Relaxed structures from a DFT study of the reaction C8H17S* + H2 → OctSH + H* at a full inhibitor layer of 1-octanethiol (bound by OctSH → C8H17S* + ½ H2; 6.1 per nm²) on bare Cu(111)

They can include metastable forms and reference structures, such as a clean host or a free molecule. Learned potentials proposed many of the starting structures, and made any amorphous part.

A slab (C72Cu108H153S9), relaxed in r2SCAN+rVV10 with the first 54 atoms held:
342
Lattice="13.0813 0 0 -6.5407 11.3288 0 0 0 35" pbc="T T F"
Cu 2.907 0 6
Cu 7.267 0 6
Cu 11.628 0 6
Cu 0.727 1.259 6
Cu 5.087 1.259 6
Cu 9.448 1.259 6
Cu -1.454 2.518 6
Cu 2.907 2.518 6
Cu 7.267 2.518 6
Cu 0.727 3.776 6
Cu 5.087 3.776 6
Cu 9.448 3.776 6
Cu -1.454 5.035 6
Cu 2.907 5.035 6
Cu 7.267 5.035 6
Cu -3.634 6.294 6
Cu 0.727 6.294 6
Cu 5.087 6.294 6
Cu -1.454 7.553 6
Cu 2.907 7.553 6
Cu 7.267 7.553 6
Cu -3.634 8.811 6
Cu 0.727 8.811 6
Cu 5.087 8.811 6
Cu -5.814 10.07 6
Cu -1.453 10.07 6
Cu 2.907 10.07 6
Cu 1.454 0 8.055
Cu 5.814 0 8.055
Cu 10.174 0 8.055
Cu -0.727 1.259 8.055
Cu 3.634 1.259 8.055
Cu 7.994 1.259 8.055
Cu 1.454 2.518 8.055
Cu 5.814 2.518 8.055
Cu 10.174 2.518 8.055
Cu -0.727 3.776 8.055
Cu 3.634 3.776 8.055
Cu 7.994 3.776 8.055
Cu -2.907 5.035 8.055
Cu 1.454 5.035 8.055
Cu 5.814 5.035 8.055
Cu -0.727 6.294 8.055
Cu 3.634 6.294 8.055
Cu 7.994 6.294 8.055
Cu -2.907 7.553 8.055
Cu 1.454 7.553 8.055
Cu 5.814 7.553 8.055
Cu -5.087 8.811 8.055
Cu -0.727 8.811 8.055
Cu 3.634 8.811 8.055
Cu -2.907 10.07 8.055
Cu 1.454 10.07 8.055
Cu 5.814 10.07 8.055
Cu 2.167 1.249 10.133
Cu 6.529 1.248 10.131
Cu 10.888 1.249 10.131
Cu -0.004 2.515 10.091
Cu 4.356 2.516 10.091
Cu 8.717 2.516 10.091
Cu 2.178 3.756 10.097
Cu 6.538 3.756 10.096
Cu 10.899 3.757 10.095
Cu -0.015 5.025 10.133
Cu 4.344 5.025 10.135
Cu 8.705 5.025 10.134
Cu -2.185 6.291 10.093
Cu 2.176 6.291 10.094
Cu 6.536 6.291 10.093
Cu -0.003 7.535 10.093
Cu 4.358 7.534 10.094
Cu 8.719 7.534 10.094
Cu -2.195 8.802 10.134
Cu 2.165 8.802 10.134
Cu 6.526 8.802 10.133
Cu -4.364 10.069 10.095
Cu -0.004 10.069 10.095
Cu 4.357 10.069 10.094
Cu -2.182 11.309 10.093
Cu 2.179 11.309 10.093
Cu 6.539 11.309 10.094
Cu 0.737 1.251 12.142
Cu 5.1 1.251 12.139
Cu 9.458 1.251 12.14
Cu -1.444 2.553 12.147
Cu 7.277 2.553 12.147
Cu 0.733 3.717 12.143
Cu 5.093 3.716 12.144
Cu 9.454 3.716 12.142
Cu -3.629 6.336 12.144
Cu 0.731 6.339 12.141
Cu 5.091 6.337 12.143
Cu -1.45 7.497 12.142
Cu 2.912 7.498 12.144
Cu 7.272 7.496 12.142
Cu -3.63 8.807 12.149
Cu 0.732 8.808 12.148
Cu 5.093 8.808 12.147
Cu -5.805 10.112 12.147
Cu -1.445 10.111 12.147
Cu 2.916 10.112 12.146
Cu -3.623 11.278 12.149
Cu 0.738 11.278 12.149
Cu 5.098 11.278 12.148
Cu 2.917 2.552 12.151
Cu -1.45 5.026 12.151
Cu 2.908 5.027 12.153
Cu 7.27 5.026 12.151
S 3.613 1.245 13.921
S 7.965 1.249 13.923
S 12.322 1.248 13.923
S 1.361 5.029 13.908
S 5.731 5.023 13.908
S 10.093 5.021 13.908
S -0.793 8.798 13.913
S 3.572 8.803 13.913
S 7.925 8.799 13.913
H 1.053 0.334 15.221
H 5.422 0.342 15.23
H 9.778 0.34 15.224
H 1.081 2.104 15.22
H 5.442 2.112 15.227
H 9.798 2.11 15.228
C 0.436 1.23 15.338
C 4.801 1.234 15.343
C 9.157 1.232 15.342
H -1.247 4.114 15.3
H 3.109 4.115 15.289
H 7.47 4.108 15.297
H -1.228 5.885 15.302
H 3.128 5.886 15.299
H 7.496 5.879 15.3
H -3.359 7.93 15.262
H 0.999 7.923 15.263
H 5.364 7.932 15.267
H -3.393 9.701 15.28
H 0.974 9.693 15.279
H 5.333 9.703 15.283
C -1.874 5.007 15.384
C 2.483 5.007 15.379
C 6.847 5.003 15.382
C -4.01 8.802 15.367
C 0.352 8.798 15.366
C 4.714 8.805 15.369
H 0.984 4.14 16.647
H 9.702 4.149 16.649
H 5.338 4.151 16.647
C 1.653 5.009 16.649
H 3.366 0.38 16.689
H 7.726 0.372 16.689
H 12.082 0.382 16.687
C -0.321 1.244 16.651
C 4.039 1.245 16.654
C 8.397 1.239 16.654
H -0.964 2.132 16.688
H 3.392 2.13 16.688
H 7.747 2.122 16.691
C -2.707 5.015 16.651
C 6.014 5.014 16.65
H -3.356 5.899 16.652
H 1 5.89 16.653
H 5.369 5.901 16.652
H -1.093 7.884 16.662
H 3.271 7.885 16.663
H 7.633 7.877 16.662
C -4.816 8.773 16.651
C -0.454 8.775 16.651
C 3.906 8.78 16.652
H -5.506 9.626 16.666
H -1.137 9.633 16.665
H 3.219 9.634 16.666
H 1.233 0.336 17.843
H 5.598 0.347 17.847
H 9.959 0.343 17.845
H 1.272 2.086 17.841
H 5.626 2.097 17.844
H 9.984 2.093 17.843
C 0.592 1.226 17.874
C 4.951 1.233 17.877
C 9.311 1.227 17.876
H -1.211 4.118 17.919
H 3.154 4.116 17.915
H 7.505 4.107 17.918
C -1.861 5.002 17.92
C 2.501 4.998 17.916
C 6.86 4.996 17.918
H -1.185 5.867 17.92
H 3.173 5.865 17.917
H 7.541 5.856 17.919
H -3.251 7.949 17.889
H 1.103 7.939 17.89
H 5.468 7.953 17.892
C -3.946 8.799 17.903
C 0.416 8.795 17.904
C 4.775 8.804 17.905
H -3.316 9.698 17.895
H 1.054 9.688 17.895
H 5.408 9.702 17.896
H 3.488 0.385 19.207
H 7.851 0.376 19.207
H 12.205 0.388 19.203
C -0.191 1.245 19.18
C 4.168 1.247 19.183
C 8.529 1.24 19.183
H -0.834 2.135 19.203
H 3.52 2.132 19.206
H 7.878 2.124 19.206
H 0.985 4.138 19.18
H 9.701 4.149 19.184
H 5.336 4.151 19.182
C -2.703 5.013 19.189
C 1.659 5.005 19.186
C 6.018 5.012 19.188
H -3.354 5.898 19.186
H 1.004 5.887 19.183
H 5.373 5.9 19.185
H -1.042 7.874 19.191
H 3.324 7.875 19.193
H 7.687 7.864 19.191
C -4.767 8.765 19.186
C -0.406 8.77 19.186
C 3.954 8.774 19.188
H -5.467 9.611 19.191
H -1.098 9.622 19.191
H 3.257 9.622 19.192
H 1.327 0.334 20.407
H 5.693 0.347 20.41
H 10.055 0.343 20.41
C 0.684 1.224 20.426
C 5.044 1.232 20.429
C 9.405 1.227 20.428
H 1.368 2.083 20.408
H 5.721 2.096 20.411
H 10.081 2.092 20.41
H 1.133 7.945 20.446
H -3.221 7.954 20.446
H 5.498 7.958 20.447
H -3.294 9.701 20.445
H 1.075 9.692 20.445
H 5.43 9.706 20.447
H -1.223 4.115 20.465
H 3.143 4.113 20.462
H 7.493 4.105 20.463
C -1.873 4.999 20.464
C 2.489 4.995 20.461
C 6.848 4.993 20.463
H -1.194 5.862 20.465
H 3.165 5.86 20.462
H 7.532 5.852 20.464
C -3.921 8.799 20.451
C 0.44 8.796 20.451
C 4.8 8.806 20.453
H 3.564 0.381 21.739
H 7.927 0.374 21.739
H 12.281 0.382 21.736
C -0.117 1.241 21.72
C 4.243 1.244 21.723
C 8.604 1.238 21.723
H -0.762 2.13 21.737
H 3.592 2.128 21.74
H 7.951 2.121 21.739
H 0.982 4.137 21.739
H 5.334 4.149 21.741
H 9.698 4.148 21.741
C -2.707 5.012 21.738
C 1.655 5.005 21.735
C 6.015 5.011 21.737
H -3.357 5.897 21.74
H 1.001 5.887 21.737
H 5.368 5.898 21.739
H -1.019 7.876 21.74
H 3.346 7.877 21.741
H 7.71 7.866 21.74
C -4.743 8.767 21.732
C -0.383 8.771 21.732
C 3.978 8.775 21.734
H -5.442 9.613 21.739
H -1.074 9.624 21.739
H 3.282 9.624 21.741
H 1.396 0.338 22.949
H 5.761 0.35 22.953
H 10.123 0.347 22.953
C 0.749 1.222 22.973
C 5.108 1.23 22.976
C 9.469 1.227 22.976
H 1.426 2.084 22.955
H 5.78 2.096 22.959
H 10.14 2.094 22.957
H -1.209 4.118 22.991
H 3.156 4.118 22.989
H 7.508 4.111 22.99
C -1.86 5.001 23.004
C 2.501 4.998 23.001
C 6.861 4.997 23.003
H -1.184 5.863 22.99
H 3.174 5.863 22.986
H 7.541 5.856 22.988
H 1.157 7.943 22.98
H -3.197 7.952 22.981
H 5.522 7.955 22.981
C -3.891 8.8 22.994
C 0.469 8.797 22.994
C 4.83 8.805 22.995
H -3.259 9.696 22.975
H 1.108 9.688 22.975
H 5.465 9.699 22.977
H 3.645 0.359 24.325
H 8.008 0.355 24.326
H 12.365 0.359 24.324
C -0.059 1.231 24.263
C 4.299 1.235 24.266
C 8.66 1.231 24.266
H -0.695 2.12 24.325
H 3.66 2.12 24.328
H 8.02 2.116 24.327
H 1.028 4.131 24.339
H 5.381 4.142 24.341
H 9.744 4.14 24.341
C -2.682 5.013 24.285
C 1.68 5.007 24.283
C 6.04 5.013 24.284
H -3.316 5.902 24.339
H 1.042 5.893 24.336
H 5.408 5.904 24.337
H -0.972 7.884 24.337
H 3.392 7.884 24.337
H 7.755 7.876 24.337
C -4.708 8.776 24.279
C -0.347 8.779 24.278
C 4.014 8.782 24.28
H -5.38 9.637 24.334
H -1.013 9.645 24.334
H 3.344 9.645 24.337
H 0.589 1.223 25.142
H 4.947 1.228 25.145
H 9.308 1.227 25.145
H -2.041 5.006 25.17
H 2.321 5.004 25.167
H 6.68 5.005 25.169
H -4.065 8.797 25.161
H 0.296 8.795 25.161
H 4.657 8.799 25.162

A slab (C64Cu108H137S8), relaxed in r2SCAN+rVV10 with the first 54 atoms held:
317
Lattice="13.0813 0 0 -6.5407 11.3288 0 0 0 35" pbc="T T F"
Cu 2.907 0 6
Cu 7.267 0 6
Cu 11.628 0 6
Cu 0.727 1.259 6
Cu 5.087 1.259 6
Cu 9.448 1.259 6
Cu -1.454 2.518 6
Cu 2.907 2.518 6
Cu 7.267 2.518 6
Cu 0.727 3.776 6
Cu 5.087 3.776 6
Cu 9.448 3.776 6
Cu -1.454 5.035 6
Cu 2.907 5.035 6
Cu 7.267 5.035 6
Cu -3.634 6.294 6
Cu 0.727 6.294 6
Cu 5.087 6.294 6
Cu -1.454 7.553 6
Cu 2.907 7.553 6
Cu 7.267 7.553 6
Cu -3.634 8.811 6
Cu 0.727 8.811 6
Cu 5.087 8.811 6
Cu -5.814 10.07 6
Cu -1.453 10.07 6
Cu 2.907 10.07 6
Cu 1.454 0 8.055
Cu 5.814 0 8.055
Cu 10.174 0 8.055
Cu -0.727 1.259 8.055
Cu 3.634 1.259 8.055
Cu 7.994 1.259 8.055
Cu 1.454 2.518 8.055
Cu 5.814 2.518 8.055
Cu 10.174 2.518 8.055
Cu -0.727 3.776 8.055
Cu 3.634 3.776 8.055
Cu 7.994 3.776 8.055
Cu -2.907 5.035 8.055
Cu 1.454 5.035 8.055
Cu 5.814 5.035 8.055
Cu -0.727 6.294 8.055
Cu 3.634 6.294 8.055
Cu 7.994 6.294 8.055
Cu -2.907 7.553 8.055
Cu 1.454 7.553 8.055
Cu 5.814 7.553 8.055
Cu -5.087 8.811 8.055
Cu -0.727 8.811 8.055
Cu 3.634 8.811 8.055
Cu -2.907 10.07 8.055
Cu 1.454 10.07 8.055
Cu 5.814 10.07 8.055
Cu 2.178 1.247 10.096
Cu 6.535 1.247 10.103
Cu 10.877 1.255 10.056
Cu 0 2.521 10.097
Cu 4.346 2.524 10.107
Cu 8.715 2.512 10.119
Cu 2.177 3.745 10.112
Cu 6.54 3.747 10.104
Cu 10.888 3.768 10.077
Cu -0.012 5.028 10.136
Cu 4.346 5.029 10.135
Cu 8.706 5.031 10.131
Cu -2.177 6.288 10.099
Cu 2.177 6.284 10.079
Cu 6.54 6.286 10.094
Cu 0.005 7.542 10.092
Cu 4.367 7.532 10.087
Cu 8.723 7.539 10.092
Cu -2.193 8.799 10.132
Cu 6.53 8.803 10.136
Cu -4.364 10.077 10.11
Cu -0.004 10.076 10.104
Cu 4.348 10.054 10.084
Cu -2.196 11.299 10.11
Cu 2.17 11.293 10.122
Cu 6.528 11.304 10.111
Cu 2.176 8.818 10.153
Cu 11.636 0.043 12.122
Cu 0.691 1.258 12.099
Cu 5.079 1.254 12.082
Cu 9.464 1.263 12.142
Cu 11.63 2.5 12.083
Cu 2.895 5.002 12.144
Cu 7.269 5.009 12.144
Cu -3.625 6.341 12.138
Cu 0.728 6.347 12.13
Cu 5.087 6.341 12.144
Cu -1.449 7.491 12.135
Cu 2.907 7.48 12.093
Cu 7.274 7.485 12.129
Cu -3.644 8.828 12.143
Cu 0.737 8.832 12.146
Cu 5.084 8.818 12.146
Cu 2.912 -0.001 12.199
Cu 2.915 2.506 12.196
Cu 7.289 2.519 12.187
Cu 0.698 3.687 12.176
Cu 5.08 3.698 12.158
Cu 9.459 3.708 12.153
Cu -1.457 4.999 12.154
Cu -5.851 10.148 12.181
Cu -1.465 10.132 12.162
Cu 0.733 11.315 12.186
Cu 2.932 10.124 12.291
H 10.287 0.174 13.091
S 1.336 5.05 13.887
S 5.729 5.038 13.888
S 10.072 5.023 13.906
S 3.562 8.647 13.931
S -0.811 8.794 13.888
S 7.894 8.785 13.888
S 2.614 1.259 14.066
S 7.339 1.266 14.066
H 9.382 2.146 15.047
H 4.608 0.381 15.143
H 9.344 0.374 15.104
H 4.614 2.146 15.123
H 3.093 4.119 15.234
H 7.513 5.939 15.226
H 1.005 7.958 15.232
H -3.435 9.764 15.204
H 5.176 9.9 15.208
C 3.989 1.267 15.307
C 8.751 1.278 15.263
H -1.305 4.032 15.293
H 7.457 4.167 15.301
C 2.476 5.015 15.341
H -1.182 5.797 15.268
H 3.121 5.894 15.252
H -3.378 7.993 15.259
H 5.467 8.157 15.311
C 0.334 8.814 15.34
C -4.037 8.862 15.335
H 0.924 9.731 15.252
C -1.877 4.96 15.369
C 6.853 5.076 15.353
C 4.696 8.93 15.36
H 1.026 4.124 16.645
H 9.647 4.227 16.649
C -2.693 5.035 16.644
C 1.672 5.01 16.627
C 6.036 5.151 16.628
H 1.001 5.878 16.637
H 5.413 6.054 16.61
H -1.088 7.864 16.638
C -0.466 8.768 16.627
C -4.828 8.881 16.628
C 3.901 8.867 16.65
H -1.162 9.615 16.648
H 3.126 9.641 16.638
H -5.483 9.76 16.637
C 3.38 1.285 16.698
C 8.165 1.326 16.662
H 5.342 4.304 16.659
H -3.266 5.97 16.652
H 3.368 7.909 16.696
H 7.592 8.006 16.659
H 2.722 0.415 16.815
H 7.482 0.476 16.788
H 2.729 2.163 16.795
H 7.539 2.221 16.762
H 5.069 0.416 17.728
H 9.833 0.412 17.692
H 5.073 2.167 17.711
H 9.875 2.166 17.688
C 4.415 1.294 17.819
C 9.201 1.305 17.782
H -3.263 9.749 17.834
H -1.265 4.01 17.892
H 3.233 4.176 17.861
H 7.524 4.244 17.895
C -1.834 4.948 17.9
C 2.548 5.033 17.876
C 6.901 5.147 17.884
H -1.087 5.752 17.891
H 3.186 5.925 17.862
H 7.6 5.992 17.857
H -3.291 7.999 17.858
H 1.117 7.956 17.851
H 5.547 8.25 17.894
C 0.414 8.799 17.872
C -3.938 8.885 17.867
C 4.769 9.023 17.893
H 1.033 9.705 17.86
H 5.298 9.984 17.859
C 8.523 1.323 19.146
H 7.847 0.46 19.218
C 3.765 1.308 19.197
H 7.873 2.206 19.21
H 1.108 4.107 19.18
H 9.682 4.226 19.188
H 5.367 4.367 19.17
C -2.656 5.034 19.179
C 1.732 5.01 19.162
C 6.076 5.204 19.162
H 1.032 5.855 19.161
H -3.235 5.967 19.176
H 5.46 6.114 19.16
H -1.02 7.854 19.17
H 3.409 7.977 19.188
H 7.649 8.063 19.177
C -0.398 8.759 19.159
C -4.741 8.916 19.162
C 3.96 8.927 19.179
H -1.101 9.601 19.166
H 3.193 9.712 19.187
H -5.376 9.812 19.174
H 3.105 0.436 19.291
H 3.11 2.186 19.277
H 5.417 0.439 20.276
H 10.12 0.432 20.29
C 9.469 1.314 20.339
H 5.416 2.19 20.268
H 10.135 2.186 20.291
C 4.758 1.314 20.353
H -1.23 4.037 20.446
H 3.286 4.222 20.426
H 7.534 4.253 20.423
C -1.815 4.966 20.445
C 2.582 5.064 20.424
C 6.919 5.163 20.428
H -1.078 5.779 20.435
H 3.205 5.968 20.406
H 7.629 6 20.424
H -3.246 7.989 20.403
H 1.161 7.963 20.414
H 5.565 8.235 20.432
C 0.456 8.804 20.418
C -3.88 8.886 20.417
C 4.806 9.027 20.441
H -3.187 9.736 20.405
H 1.076 9.71 20.403
H 5.364 9.973 20.434
H 8.044 0.448 21.695
C 4.081 1.32 21.718
C 8.713 1.319 21.661
H 8.051 2.196 21.694
H 1.147 4.133 21.732
H 9.717 4.225 21.743
H 5.391 4.361 21.712
C -2.637 5.047 21.724
C 1.765 5.04 21.709
C 6.097 5.201 21.709
H 1.06 5.881 21.708
H -3.234 5.969 21.715
H 5.478 6.108 21.721
H -0.987 7.877 21.721
H 3.416 7.993 21.716
H 7.695 8.063 21.715
C -0.36 8.778 21.703
C -4.689 8.912 21.706
C 3.99 8.929 21.722
H -1.06 9.624 21.706
H 3.242 9.732 21.741
H -5.317 9.812 21.726
H 3.423 0.445 21.8
H 3.423 2.196 21.793
H 5.724 0.453 22.8
H 5.717 2.202 22.799
H 10.261 0.441 22.867
C 5.063 1.325 22.882
C 9.602 1.317 22.896
H 10.262 2.192 22.869
H 7.568 4.246 22.945
H 3.25 6 22.929
H -3.192 7.974 22.928
H 1.198 7.983 22.95
H -3.134 9.718 22.949
H 1.122 9.727 22.931
H -1.186 4.09 22.987
H 3.321 4.257 22.965
C -1.789 5.006 22.988
C 2.623 5.102 22.966
C 6.95 5.151 22.969
H -1.068 5.832 22.962
H 7.657 5.989 22.958
H 5.576 8.184 22.962
C 0.497 8.826 22.96
C -3.826 8.868 22.96
C 4.837 8.993 22.985
H 5.418 9.923 22.983
C 4.375 1.322 24.24
C 8.799 1.316 24.191
C -0.312 8.809 24.249
H 8.154 0.435 24.251
H 8.15 2.195 24.25
H 1.202 4.19 24.328
H 9.773 4.245 24.336
H 5.463 4.322 24.314
C -2.609 5.081 24.268
C 1.813 5.093 24.254
C 6.138 5.18 24.256
H -3.197 6.003 24.306
H 1.135 5.95 24.3
H 5.524 6.084 24.315
H -0.934 7.911 24.313
H 3.446 7.972 24.303
H 7.777 8.021 24.306
C -4.631 8.881 24.251
C 4.018 8.903 24.266
H -0.981 9.673 24.305
H 3.302 9.727 24.333
H -5.246 9.782 24.32
H 3.746 0.436 24.36
H 3.73 2.198 24.356
H 5.099 1.331 25.058
H 9.445 1.317 25.071
H 2.46 5.133 25.133
H 6.783 5.158 25.137
H 0.335 8.831 25.128
H -3.981 8.851 25.128
H -1.971 5.056 25.154
H 4.654 8.94 25.152

A molecule (C8H18S), relaxed in r2SCAN+rVV10:
27
C8H18S
C -0.776 1.506 4.382
C 0.166 1.259 3.211
C -0.545 0.688 1.99
C 0.384 0.434 0.811
C -0.328 -0.15 -0.402
C 0.603 -0.414 -1.579
C -0.117 -1.01 -2.784
C 0.828 -1.28 -3.943
S 0.02 -1.96 -5.426
H -0.247 1.907 5.248
H -1.266 0.579 4.69
H -1.559 2.217 4.111
H 0.663 2.195 2.933
H 0.962 0.572 3.516
H -1.344 1.374 1.683
H -1.043 -0.249 2.269
H 1.186 -0.246 1.122
H 0.876 1.372 0.527
H -1.127 0.531 -0.717
H -0.821 -1.086 -0.115
H 1.092 0.523 -1.872
H 1.406 -1.09 -1.261
H -0.605 -1.946 -2.491
H -0.913 -0.339 -3.117
H 1.64 -1.945 -3.641
H 1.286 -0.351 -4.29
H -0.421 -3.092 -4.854
